crystal, symmetry, case, method, result
Ca2Cu4GeAs3, P-4m2, -, r2SCAN+D3(BJ), average DOS within approximately ±0.4 eV of the Fermi level 0.264 states/eV per atom
Sc2InHf2N5, C2/m, "V_N⁰ (next to 3 Hf and 3 In), pure-element reservoirs, 30-atom supercell", MACE-MPA-0 (machine-learned potential), formation enthalpy 1.40 eV